Simulation summary

Crystal, Symmetry, Case, Method, Atomic volume [Å^3/atom]
Ag2Cu3NiSn2, No. 6, -, MACE-MPA-0 (machine-learned potential), 15.8
SnPtS4, No. 156, +1.6% biaxial strain parallel to (0001), DFT (LDA), 20.0